MnPtS4 (C2/m) | r²SCAN+rVV10 | effective mass of electrons: 0.92 m_e
CoMnGaO4 (P4122) | r²SCAN+U | effective mass of electrons: 1.30 m_e